Computed values

ωB97M-V//r2SCAN+rVV10 gives the reaction Cu* + Br* + 2 pyridine(g) → Cu vacancy + CuBr(py)2(g) (py = pyridine) at a top Cu atom (originally bonded to 3 Br) on CuBr(110) (1.78 nm² cell) (remark: not checked against measurements; the whole slab distorted, so it may not be the real surface) an overall reaction energy per atom removed of 0.66 eV.

rev-vdW-DF2//r2SCAN+rVV10 gives the reaction Sc* + 3 F* + 3 Ga(NMe2)3(g) → Sc vacancy + Sc(NMe2)3(g) + 3 GaF(NMe2)2(g) at a top Sc atom (originally bonded to 6 F) on ScF3 (100) facet at its site of sixfold coordination (surface area of 1.62 nm² per cell) (remark: r2SCAN+rVV10 missed its lab check on which materials etch; includes a rearrangement of the surface; the vacancy's form may be peculiar to r2SCAN+rVV10) an overall reaction energy per atom removed of 6.22 eV.

rev-vdW-DF2//r2SCAN+rVV10 predicts that the reaction Ni* + 2 F* + 2 Hhfac(g) → Ni vacancy + Ni(hfac)2(g) + 2 HF(g) at a top Ni atom (originally bonded to 5 F) on NiF2(110) (surface area of 1.20 nm² per cell) (remark: r2SCAN+rVV10 missed its lab check on which materials etch; a structure isn't fully relaxed; another spin state is close in energy) has an overall reaction energy per atom removed of 1.88 eV.

HSE06-D3(BJ)//r2SCAN+rVV10 gives the etch reaction LaCl3(s) + Htfac(g) → LaCl2(tfac)(g) + HCl(g) (tfac = trifluoroacetylacetonate) of LaCl3(s) [P63/m] (remark: only r2SCAN+rVV10 has a lab check's verdict) an overall reaction energy per atom removed of 3.10 eV.

ωB97M-V//r2SCAN+rVV10 predicts that the etch reaction CaF2(s) + CO(g) → CaF2(CO)(g) of CaF2(s) [Fm-3m] (remark: only r2SCAN+rVV10 has a lab check's verdict) has an overall reaction energy per atom removed of 4.28 eV.

HSE06-D3(BJ)//r2SCAN+rVV10 predicts that the reaction Sn* + 4 F* + 2 HNMe2(g) → Sn vacancy + SnF2(NMe2)2(g) + 2 HF(g) at a top Sn atom (originally bonded to 5 O and 1 F) on fluorinated (110) face of rutile-phase SnO2 carrying 9.3 fluorine atoms per square nanometer (surface area of 1.29 nm² per cell) (remark: r2SCAN+rVV10 missed its lab check on which materials etch; sensitive to the slab's thickness) has an overall reaction energy per atom removed of 6.41 eV.

r2SCAN+rVV10 predicts that the reaction Mg* + 2 Cl* + 2 Hdmae(g) → Mg vacancy + Mg(dmae)2(g) + 2 HCl(g) (dmae = 2-dimethylaminoethoxide) at a top Mg atom (originally bonded to 5 Cl) on MgCl2(10-14) (1.56 nm² cell) (remark: this method missed its lab check on which materials etch) has an overall reaction energy per atom removed of 3.63 eV.

rev-vdW-DF2//r2SCAN+rVV10 predicts that the etch reaction MgF2(s) + 2 Hacnac(g) → Mg(acnac)2(g) + 2 HF(g) (acnac = 4-iminopent-2-en-2-olate) of MgF2(s) [P42/mnm] (remark: only r2SCAN+rVV10 has a lab check's verdict) has an overall reaction energy per atom removed of 3.07 eV.

RPBE//r2SCAN+rVV10 predicts that the reaction Cu* + Cl* + NH3(g) → Cu vacancy + CuCl(NH3)(g) at a top Cu atom (originally bonded to 3 Cl) on CuCl(110) (1.60 nm² cell) (remark: not checked against measurements; the whole slab distorted, so it may not be the real surface) has an overall reaction energy per atom removed of -0.07 eV.

RPBE//r2SCAN+rVV10 gives the reaction Hf* + 4 F* + 4 Hhfac(g) → Hf vacancy + Hf(hfac)4(g) + 4 HF(g) at a top Hf atom (originally bonded to 6 F; already out on the surface, 6.3 Å from its lattice site) on F-terminated m-HfO2(-111) (18.3 F nm⁻²) (on a reconstructed surface, cell area 1.31 nm²) (remark: r2SCAN+rVV10 missed its lab check on which materials etch; the surface has many rebuilt forms, and lower ones may exist; the surface is metastable, as it has a lower form) an overall reaction energy per atom removed of 2.21 eV.

ωB97M-V//r2SCAN+rVV10 predicts that the reaction Y* + 3 F* + CH3OH(g) → Y vacancy + YF2(OCH3)(g) + HF(g) at a top Y atom (originally bonded to 3 O and 3 F) on fluorinated bixbyite Y2O3(111), with 3.1 F per nm² (1.94 nm² cell) (remark: r2SCAN+rVV10 missed its lab check on which materials etch) has an overall reaction energy per atom removed of 9.56 eV.

rev-vdW-DF2//r2SCAN+rVV10 gives the reaction Ga* + 3 F* + 3 CH3SH(g) → Ga vacancy + Ga(SCH3)3(g) + 3 HF(g) at a top Ga atom (originally bonded to 5 F) on GaF3(01-12) at its fivefold site (surface area of 2.01 nm² per cell) (remark: r2SCAN+rVV10 missed its lab check on which materials etch) an overall reaction energy per atom removed of 3.22 eV.